* gaseous TaMe4, name: tetramethyltantalum: ωB97X-D3(BJ) (remark: a structure keeps a stray imaginary mode) zero-point energy 3.706 eV
* Cr-doped polar orthorhombic ZrO<sub>2</sub> (Pca2₁) with Cr on 6.25% of cation sites and charge-compensating vacancies on 1.56% of O sites, zero stress, single Zr<sub>30</sub>Cr<sub>2</sub>O<sub>63</sub> SQS cell, homogeneous polarization switching with polar and spacer layers interchanged: r2SCAN+rVV10 (remark: this method missed its lab check; real films switch at far lower fields) intrinsic coercive field for forward switching, from the steepest slope of the energy path 8.3 MV/cm, backward intrinsic coercive field (maximum-slope estimate from the switching path) 5.3 MV/cm
* gas-phase ion-pair process e⁻ + SeO<sub>2</sub>(OH) → SeO<sub>2</sub>⁺ + OH⁻ + e⁻: B2GP-PLYP-D3(BJ)//ωB97X-D3(BJ) (remark: not checked against measurements) thermodynamic threshold energy at 0 K 10.92 eV
* bixbyite indium oxide, sodium at an interstitial site (Na<sub>i</sub>): DD-RSH-CAM (remark: a lower state may be missing; this method missed its lab check) most positive stable charge state 1 e, lower end of the stable charge-state range 0.00 e
* F-covered monoclinic ZrO<sub>2</sub>(-111), 18.0 F atoms/nm², ligand transfer F* + HBr → Br* + HF, which hands Br to a top Zr atom (originally bonded to 5 F and 3 O), surface unit cell of 1.33 nm²: r2SCAN+rVV10 (remark: this method missed its lab check on barriers; no saddle was found; the ligand ends on another atom; the starting site has a lower form; the surface is metastable, as it has a lower form) reaction barrier with respect to the adsorbed reactant 0.71 eV
* SiO<sub>2</sub> on (001) silicon (model 4), Si dangling bond (backed by three Si, a centre of the Pb family) near the interface, at a depth of 1.3 Å in the Si from interface 1: HSE (remark: one site in one model; one charge is only metastable; this method failed its lab check) charge transition level above the Si VBM for +1 → 0, at the fixed geometry of the initial charge state 0.07 eV, relaxation energy after the vertical transition from charge +1 to 0 0.23 eV, 1D configuration coordinate offset ΔQ, charge states +1/0 2.1 amu^½ Å
* product complex of the vapor-phase ligand redistribution ZrCl<sub>4</sub> + Al(C<sub>2</sub>H<sub>5</sub>)<sub>3</sub> → Zr(C<sub>2</sub>H<sub>5</sub>)Cl<sub>3</sub> + Al(C<sub>2</sub>H<sub>5</sub>)<sub>2</sub>Cl, 2S+1 = 1: ωB97X-D3(BJ) r_Al–Cl (bond formed during the reaction) 2.28 angstrom, Mayer bond order of the Al–Cl bond formed in the reaction 0.61
* gas-phase reaction tmeda → CH3N(CH3)CHCH2 + HN(CH3)2, tmeda: tetramethylethylenediamine: rev-vdW-DF2//PBE0-D3(BJ) (remark: the same calculation in ωB97M-V missed its lab check on main-group barriers) activation enthalpy ΔH‡ at 298 K, one step 236.7 kJ mol⁻¹
* gas-phase reaction InCl2(OEt) → InCl2(OH) + C2H4: ωB97M(2)//PBE0-D3(BJ) (remark: not checked against measurements) ΔH‡_298K for a single step 252.2 kJ mol⁻¹
* complexation reaction [VF<sub>5</sub>(H<sub>2</sub>O)] + F⁻ ⇌ [VF<sub>6</sub>]⁻ + H<sub>2</sub>O in aqueous solution: DLPNO-CCSD(T)/CBS//B3LYP-D4 plus ωB97M-V/SMD solvation with no outer waters (remark: the same calculation in ωB97M-V/SMD missed its lab check; the method's mean absolute error on like measurements is 9.5 log units; a large T1 diagnostic) log stability constant (log₁₀ K) at 25 °C 23.9
* Si-doped rutile TiO<sub>2</sub> (1 Si replacing Ti in 8 formula units), (101) layer lattice-matched to MoO<sub>2</sub> by in-plane strain, P1 symmetry, axes labeled as in ideal rutile: GGA-PBEsol (remark: not checked against measurements; the cell is polar, so this may be a frozen ferroelectric's response; undoped rutile TiO2 comes out much too soft; includes local shifts around the defects) ionic dipole moment per unit volume from formal charges 4.4 μC/cm²
* amorphous Si<sub>40</sub>O<sub>40</sub>N<sub>18</sub>C<sub>10</sub>H<sub>14</sub> cell representing SiOCN with 11 at.% H, one Ar atom, at the limiting constriction of one cell, ringed by 9 Si, 6 N and 3 O atoms, centre 1.59 Å from the nearest atom of the unperturbed matrix, nearest contact Ar–H at 2.31 Å: r2SCAN on r2SCAN+rVV10 geometries (remark: not checked against measurements; the glass is a bond-switching model) permeation activation energy E<sub>P</sub> (maximum along the most favorable pathway through the glass, measured from the free gas) 1.26 eV, E<sub>a</sub> for diffusion (highest transition state on the easiest route through the glass vs. the most stable site) 1.35 eV
* the reaction Ru(dmbd)(CO)3* → Ru(CO)3* + dmbd* on Ru(0001) precovered with 1.3 dmbd per nm², 1.59 nm² cell, dmbd: 2,3-dimethylbutadiene: harmonic transition-state theory on r2SCAN+rVV10//rev-vdW-DF2 (remark: the same calculation in rev-vdW-DF2 missed its lab check on clean surfaces' barriers; a ligand is bound by another atom than usual; a lower path may have been missed; only an estimate, as no saddle converged; may be too fast, as any rise to the separated fragments isn't counted) base-10 logarithm of the forward reaction rate constant in s⁻¹ at 200 °C -0.7, base-10 logarithm of the forward reaction rate constant in s⁻¹ at 300 °C 2.0, base-10 logarithm of the forward reaction rate constant in s⁻¹ at 400 °C 4.0
* [Fe(C<sub>6</sub>H<sub>5</sub>N<sub>3</sub>)(H<sub>2</sub>O)<sub>5</sub>]2+ (solvent: water), octahedral, quintet, ligand bound by 1 ring N, protonated at ring N; ligand, in any protonation state: benzotriazole: ωB97M-V/SMD//B3LYP-D4 with no outer waters Fe partial atomic charge (IAO) 1.43 e, intrinsic atomic orbital charge on the benzotriazole ligand 0.12 e, mean IAO fragment charge per aquo ligand 0.09 e, IAO partial charge of the most positively charged hydrogen atom 0.436 e, net spin population (α − β) on Fe 3.79
* indium gallium zinc oxide [R3m], phosphorus atom occupying an oxygen lattice site (P<sub>O</sub>), ordered model, off-center P at the O site with 3 Ga and 1 Zn neighbors, q = +1, defect density 1e20 cm⁻³, without phonon-carrier scattering, isotropic average: PBEsol (partly with r2SCAN force constants) + T-matrix and Boltzmann transport (remark: the same calculation in r2SCAN missed its lab check on dopants that give free carriers; the defect's scattering is probably a little low; the real, disordered material conducts heat much less well) κ<sub>L</sub> (300 K, boundary MFP 20 nm) 4.39 W/mK, κ<sub>L</sub> (300 K, boundary MFP 100 nm) 7.12 W/mK, κ<sub>L</sub> (300 K, boundary MFP 1000 nm) 11.9 W/mK
* cluster of 2 Cu atoms on Ir(111), unreacted with the surface: GGA-PBEsol (remark: the same calculation in r2SCAN+rVV10 missed its lab check) energy of the heaped or upright form less the flat-lying form 2.24 eV
* amorphous indium-gallium oxide (1:1 In:Ga), O atom (bonded to 1 In and 2 Ga at 1.83 to 2.27 Å), quenched structure 2, no defects: r²SCAN (remark: such values missed their lab check; a learned potential made the glass) ¹⁷O quadrupolar coupling constant C_Q 4.17 MHz, electric field gradient asymmetry parameter 0.70
* Cl loss from MoCl<sub>5</sub>* to give MoCl<sub>4</sub>* and Cl* on the Si-terminated (110) facet of Mo<sub>3</sub>Si already carrying 5.2 I adatoms per nm², 1.35 nm² surface supercell: harmonic transition-state theory on rev-vdW-DF2 (remark: this method missed its lab check on clean surfaces' barriers; an adsorbed state may be short-lived; may be too fast, as any rise to the separated fragments isn't counted) base-10 logarithm of the forward reaction rate constant in s⁻¹ at 200 °C 8.3, base-10 logarithm of the forward reaction rate constant in s⁻¹ at 300 °C 9.1, base-10 logarithm of the forward reaction rate constant in s⁻¹ at 400 °C 9.7
* H_i near the interfaces of the HfO<sub>2</sub>/SiO<sub>2</sub>/Si(110) stack, 1.7 Å into the amorphous SiO2 from interface 4, the lower (110) face of Si against SiO2, bonded to 1 O at charge +1, bonded to 2 Hf at charge -1, Fermi level at the VBM of Si, against H2 molecules: HISS (remark: one site in one model; the H stays a proton, with its electrons on the stack's own atoms; a charge may be bound only by the small cell; not checked against measurements) formation energy (q = 0) 1.98 eV
* single Mo adatom on a free-standing pristine 1T-HfSe<sub>2</sub> monolayer: r2SCAN+rVV10 (remark: this method missed its lab check; may not be converged) maximum binding energy over all sites, relative to the free atom (positive = bound) 2.73 eV, energy at the penetration transition state, referenced to the free atom -0.69 eV, energy at the most stable site relative to bulk Mo 3.26 eV, transition-state energy of through-layer migration, bulk molybdenum as reference 5.30 eV
* In<sub>4</sub>Rb [I4/mmm], cell and coordinates from the r²SCAN meta-GGA: LAK ⟨v<sub>F</sub>⟩ 9.65 ×10⁵ m/s
* H-precovered Si(001)-(2×1), reaction site excepted, with one Ga atom in the subsurface directly under the site, reaction SiH2Cl2(g) → SiH2Cl* + Cl* (dissociative adsorption) at the two atoms of one dimer (bare Si and bare Si), surface cell area 2.36 nm²: transition-state theory on RPBE//r2SCAN+rVV10 (remark: r2SCAN+rVV10 missed its lab check on barriers) log10 of the reaction rate per free site in s⁻¹ from the gas at 1 Torr and 400 °C -3.0, log10 of the reaction rate per free site in s⁻¹ from the gas at 1 Torr and 600 °C -1.9, log10 of the reaction rate per free site in s⁻¹ from the gas at 1 Torr and 800 °C -1.2, log10 of the reaction rate per free site in s⁻¹ from the gas at 1 Torr and 1000 °C -0.6
* a shorted capacitor of tetragonal (P4mm) KNbO3 (001) between Ru-ended RuAl(001) electrodes, 17 cation planes thick, ending in KO, CsCl-type RuAl strained to fit the film, abrupt single-domain model: TASK on r2SCAN+rVV10 geometries (remark: not checked against measurements; the electrode is strained by up to 5.8%; sensitive to the k-mesh; carriers spilled into the film in r2SCAN+rVV10, so barriers and fields reflect a pinned band edge, not the interface) electric field across the film thickness (negative when opposing the polarisation) -1.6 MV/cm
* Σ13 (31-40)[0001] symmetric tilt grain boundary in hcp Re: r²SCAN (remark: not checked against measurements; the cut leaves faces that lie above the crystal's plain ones) work of separation, W<sub>sep</sub> 5.63 J m-2